- I atom transfer from adsorbed SiH$_2$I to the Si-terminated C54-TiSi$_2$(111) surface, leaving SiH$_2$*: rev-vdW-DF2 (remark: this method missed its lab check) energy barrier for the surface reaction from the adsorbed initial state 0.07 eV
- surface reaction cyclo[C(CH$_2$CH$_3$)CH$_2$CH$_2$CH$_2$CH$_2$](ads) → cyclo[C(CH$_2$CH$_3$)CH$_2$CH$_2$CH$_2$CH](ads) + H(ads) on Ru(0001): RPBE//rev-vdW-DF2 (remark: the saddle is mainly another motion than the bond's breaking) energy barrier for the surface reaction from the adsorbed initial state 0.13 eV
- the reaction MoCl5* → MoCl4* + Cl* on Mo(110) precovered with 6.2 O per nm², 1.12 nm² cell: RPBE//rev-vdW-DF2 (remark: the layer rearranges into a higher form than its reference, and a lower one may exist; it may split as it lands; the saddle has no imaginary mode on a rigid slab) energy barrier for the surface reaction from the adsorbed initial state 0.03 eV
- elementary step AlH$_3$(N(CH$_3$)$_3$)* → AlH$_2$(N(CH$_3$)$_3$)* + H* over the Al/Ni-terminated NiAl(110) slab: rev-vdW-DF2 (remark: this method missed its lab check) energy barrier for the surface reaction from the adsorbed initial state 0.10 eV, apparent activation barrier, referenced to the gas-phase reactant -1.85 eV
- the reaction Sc(Me-amd)* → Sc(CH3NC(CH3)NCH2)* + H* on Sc/Si-terminated ScSi(010) (axes c < a < b), Me-amd: N,N'-dimethylacetamidinate: RPBE//rev-vdW-DF2 (remark: the program warned about an electronic state; the barrier may be too low, as DFT didn't follow the whole path) energy barrier for the surface reaction from the adsorbed initial state 1.10 eV
- TiHCl* → TiCl* + H* on N/Ti-terminated TiN(100): optB88-vdW//rev-vdW-DF2 (remark: the same calculation in rev-vdW-DF2 missed its lab check; the saddle has no imaginary mode on a rigid slab) energy barrier for the surface reaction from the adsorbed initial state 1.53 eV
- cleavage of hydrogen from surface-bound CH$_3$NH$_2$, with CH$_3$NH and H both staying adsorbed, on NiSi$_2$(111) terminated by silicon: rev-vdW-DF2 (remark: this method missed its lab check) energy barrier for the surface reaction from the adsorbed initial state 0.94 eV, apparent activation barrier, referenced to the gas-phase reactant -0.13 eV
- the reaction Ir(EtCp)(chd)* → Ir(cyclo[C(CHCH3)CHCHCHCH])(chd)* + H* on Ir(111) precovered with 5.0 O per nm², 1.61 nm² cell, chd: 1,3-cyclohexadiene: r²SCAN+rVV10//rev-vdW-DF2 (remark: the same calculation in rev-vdW-DF2 missed its lab check on clean surfaces' barriers; an adsorbed state may be short-lived) energy barrier for the surface reaction from the adsorbed initial state 0.49 eV
- elementary step SiH$_3$SiH$_2$SiH$_2$* → SiH$_3$SiH$_2$* + SiH$_2$* on NiSi(111) with mixed Ni/Si termination: RPBE//rev-vdW-DF2 (remark: the surface itself rearranges) energy barrier for the surface reaction from the adsorbed initial state 0.59 eV
- surface reaction MoCl$_5$(ads) → MoCl$_4$(ads) + Cl(ads) on the Mo/N-terminated (001) plane of β-Mo$_2$N: RPBE//rev-vdW-DF2 (remark: it probably has a faster way to split) energy barrier for the surface reaction from the adsorbed initial state 0.37 eV, apparent activation barrier, referenced to the gas-phase reactant -4.36 eV
- fragmentation of a C6 chain adsorbed on Si-terminated Mo$_3$Si(110) into 2 surface-bound CCC species, chain-C6: a chain of bare carbon atoms: r²SCAN+rVV10//rev-vdW-DF2 (remark: the same calculation in rev-vdW-DF2 missed its lab check; a much lower path may exist) energy barrier for the surface reaction from the adsorbed initial state 2.36 eV
- elementary step CH$_3$C(C)CH$_2$* → CH$_3$C(C)CH* + H* on the Al-terminated (110) surface of γ-TiAl: RPBE//rev-vdW-DF2 energy barrier for the surface reaction from the adsorbed initial state 0.93 eV
- the reaction SiI3OC(CH3)(CHC(CH3)(O))* → SiI2OC(CH3)(CHC(CH3)(O))* + I* on Co/Si-terminated CoSi(100): optB88-vdW//rev-vdW-DF2 (remark: the same calculation in rev-vdW-DF2 missed its lab check; a lower, chelated state may have been missed) energy barrier for the surface reaction from the adsorbed initial state 0.24 eV
- CHCHCCHCH* dissociation into CHCHCCH* and CH* on Cu(111): optB88-vdW//rev-vdW-DF2 (remark: the same calculation in rev-vdW-DF2 missed its lab check) energy barrier for the surface reaction from the adsorbed initial state 2.09 eV
- CH$_2$NH(a) → CH$_2$(a) + NH(a) at the Si-terminated CoSi$_2$(111) surface: rev-vdW-DF2 (remark: this method missed its lab check; the barrier may be too low, as DFT didn't follow the whole path) energy barrier for the surface reaction from the adsorbed initial state 1.10 eV, apparent activation barrier, referenced to the gas-phase reactant -0.52 eV
- dissociation of adsorbed SiH$_3$Cl into adsorbed SiH$_2$Cl and an adsorbed H atom on Si-terminated PtSi(011) (axes b < a < c): optB88-vdW//rev-vdW-DF2 (remark: the same calculation in rev-vdW-DF2 missed its lab check) energy barrier for the surface reaction from the adsorbed initial state 0.40 eV, apparent activation barrier, referenced to the gas-phase reactant 0.00 eV